Calculated properties

With PET-MAD-S 1.6+D3(BJ) (machine-learned potential), we obtain for In2PAs in I-42d (+0.8% biaxial strain in the (100) plane) an E_strain of 0.790 meV per atom and an average in-plane stress (σxx + σyy)/2 (tensile > 0) of 0.580 GPa.

Calculations on trigonal W2Se3Te in P3m1 (+1.2% uniaxial strain along [1-100]) with rev-vdW-DF2 yield an E_strain of 1.562 meV per atom and a uniaxial normal stress (compression negative) of 1.948 GPa.

Calculations on Pb4SeS3 in Pm-3m (+1.2% biaxial strain in the (001) plane) with DFT-PBE yield an E_strain of 3.223 meV per atom and an average in-plane stress (σxx + σyy)/2 (tensile > 0) of 1.518 GPa.

Calculations on orthorhombic NbTi3Si8 in Pmm2 (+2% uniaxial strain along [100]) with DFT-PBEsol yield an E_strain of 3.735 meV per atom and a uniaxial normal stress (compression negative) of 4.436 GPa.

With DFT-PBE, we obtain for orthorhombic TiPtSi in Pnma (+2.4% biaxial strain in the (100) plane, other dimensions held) an E_strain of 22.14 meV per atom and an average in-plane stress (σxx + σyy)/2 (tensile > 0) of 9.508 GPa.

Calculations on tetragonal Sc3InN4 in P4/mmm (+1% uniaxial strain along [100]) with DFT-PBEsol yield an E_strain of 1.222 meV per atom and a uniaxial normal stress (compression negative) of 3.533 GPa.

With Stillinger-Weber (force field), we obtain for a sheet of Mo2S3Te (-1.5% biaxial strain in its plane) an E_strain of 5.120 meV per atom and a mean normal membrane stress (tension positive) of -1.883 N/m.

Calculations on trigonal Cd2SeTe in P3m1 (-1.5% biaxial strain in the (0001) plane) with bond-order (force field) yield an E_strain of 2.806 meV per atom and an average in-plane stress (σxx + σyy)/2 (tensile > 0) of -1.083 GPa.

Calculations on rhombohedral HfTiC2 in R-3m (-0.75% biaxial strain in the (0001) plane) with PET-OMat-S (machine-learned potential) yield an E_strain of 1.939 meV per atom and an average in-plane stress (σxx + σyy)/2 (tensile > 0) of -3.666 GPa.

With PET-MAD-S 1.6 (machine-learned potential), we obtain for hcp cadmium (+1.5% uniaxial strain along [11-20]) an E_strain of 0.224 meV per atom and a uniaxial normal stress (compression negative) of 0.237 GPa.

With PET-MAD-S 1.6 (machine-learned potential), we obtain for monoclinic Ti8CN3 in P2/m (+3% uniaxial strain along [010]) an E_strain of 11.16 meV per atom and a uniaxial normal stress (compression negative) of 9.286 GPa.

Calculations on rhombohedral YAlO3 (yttrium orthoaluminate) in R32 (-3% uniaxial strain along [0001]) with SCAN yield an E_strain of 5.648 meV per atom and a uniaxial normal stress (compression negative) of -5.291 GPa.

With PET-OMat-S (machine-learned potential), we obtain for rhombohedral Au5Sb in R32 (-0.8% biaxial strain in the (0001) plane) an E_strain of 0.430 meV per atom and an average in-plane stress (σxx + σyy)/2 (tensile > 0) of -0.465 GPa.

With SevenNet-0 (machine-learned potential), we obtain for rhombohedral Zn2SeTe in R3m (+3% uniaxial strain along [0001], other dimensions held) an E_strain of 5.834 meV per atom and a uniaxial normal stress (compression negative) of 2.274 GPa.

With DFT-PBE, we obtain for hexagonal zinc sulfide (+1% biaxial strain in the (0001) plane) an E_strain of 1.521 meV per atom and an average in-plane stress (σxx + σyy)/2 (tensile > 0) of 1.384 GPa.

With PET-OMAD-S (machine-learned potential), we obtain for trigonal GaAl2N3 in P-3m1 (+3.6% biaxial strain in the (10-10) plane, other dimensions held) an E_strain of 42.25 meV per atom and an average in-plane stress (σxx + σyy)/2 (tensile > 0) of 19.66 GPa.

With PET-OMAD-S (machine-learned potential), we obtain for monoclinic Nb4AsP3 in C2 (+1.5% biaxial strain in the (001) plane, other dimensions held) an E_strain of 9.026 meV per atom and an average in-plane stress (σxx + σyy)/2 (tensile > 0) of 5.806 GPa.

With CHGNet 0.3.0 (machine-learned potential), we obtain for stannite copper cadmium tin selenide in I-42m (+2% biaxial strain in the (001) plane) an E_strain of 0.686 meV per atom and an average in-plane stress (σxx + σyy)/2 (tensile > 0) of 0.271 GPa.

Calculations on monoclinic WMo5 in P2/m (-0.5% uniaxial strain along [100]) with PET-OMat-S (machine-learned potential) yield an E_strain of 0.318 meV per atom and a uniaxial normal stress (compression negative) of -1.328 GPa.

With DFT-PBE, we obtain for tetragonal HfO2 (hafnium oxide) in P42/nmc (-1% biaxial strain in the (110) plane) an E_strain of 3.159 meV per atom and an average in-plane stress (σxx + σyy)/2 (tensile > 0) of -4.244 GPa.

Calculations on wurtzite silicon carbide (+0.5% uniaxial strain along [0001]) with MACE-MPA-0+D3(BJ) (machine-learned potential) yield an E_strain of 0.484 meV per atom and a uniaxial normal stress (compression negative) of 2.957 GPa.

With DFT-r2SCAN, we obtain for tetragonal Ba3TaTi2O9 in P4/mmm (+3.38% shear strain between [100] and [001]) an E_strain of 5.273 meV per atom and a shear stress of 3.807 GPa.

With DFT-PBEsol, we obtain for orthorhombic W2MoSi6 in C222 (+1% biaxial strain in the (001) plane) an E_strain of 3.481 meV per atom and an average in-plane stress (σxx + σyy)/2 (tensile > 0) of 4.172 GPa.

Calculations on orthorhombic W4Mo3 in Fmm2 (-2% uniaxial strain along [010]) with PET-MAD-S 1.6 (machine-learned potential) yield an E_strain of 5.866 meV per atom and a uniaxial normal stress (compression negative) of -5.867 GPa.

With PET-OMAD-S (machine-learned potential), we obtain for rhombohedral PtCoO2 in R-3m (+0.75% biaxial strain in the (11-20) plane) an E_strain of 1.852 meV per atom and an average in-plane stress (σxx + σyy)/2 (tensile > 0) of 3.924 GPa.

Calculations on ilmenite-type zinc metastannate (+1.5% biaxial strain in the (0001) plane, other dimensions held) with DFT-PBEsol yield an E_strain of 6.460 meV per atom and an average in-plane stress (σxx + σyy)/2 (tensile > 0) of 6.224 GPa.

Calculations on monoclinic Ga6PNAs3Sb in Cm (+1% biaxial strain in the (010) plane, other dimensions held) with MACE-MPA-0 (machine-learned potential) yield an E_strain of 2.115 meV per atom and an average in-plane stress (σxx + σyy)/2 (tensile > 0) of 1.507 GPa.

With DFT-PBE, we obtain for Cs2ZnS2 in Ibam (+3% biaxial strain in the (001) plane) an E_strain of 6.357 meV per atom and an average in-plane stress (σxx + σyy)/2 (tensile > 0) of 0.896 GPa.

Calculations on monoclinic RuAs4 in P21/c (-2% biaxial strain in the (100) plane) with PET-MAD-S 1.6 (machine-learned potential) yield an E_strain of 9.996 meV per atom and an average in-plane stress (σxx + σyy)/2 (tensile > 0) of -4.282 GPa.

With SevenNet-0 (machine-learned potential), we obtain for tetragonal NaLaZr2O6 in I-42m (+1.5% biaxial strain in the (001) plane) an E_strain of 4.904 meV per atom and an average in-plane stress (σxx + σyy)/2 (tensile > 0) of 3.678 GPa.

Calculations on ZrTiInN in P-6m2 (-1.5% biaxial strain in the (0001) plane) with MACE-MPA-0 (machine-learned potential) yield an E_strain of 5.365 meV per atom and an average in-plane stress (σxx + σyy)/2 (tensile > 0) of -3.693 GPa.

With DFT-r2SCAN, we obtain for trigonal Hf3TiAl2C2 in P-3m1 (+1.5% biaxial strain in the (0001) plane, other dimensions held) (remark: doubtful) an E_strain of 8.154 meV per atom.